Computed values

HSE06 hybrid DFT gives Fe substituting for Hf in baddeleyite-type hafnium dioxide (charge 0, spin 2, about C1 symmetry, nucleus: Hf with 7 O at 2.04 to 2.23 Å, 3.13 Å from the atom with the most spin) (remark: hardly checked against measurements for such a metal; the ground state is unsure; the isotropic part lacks core polarization) an isotropic ¹⁷⁷Hf hyperfine coupling a of 5.08 MHz and an axial ¹⁷⁷Hf hyperfine coupling b (A∥ = a + 2b) of 0.50 MHz.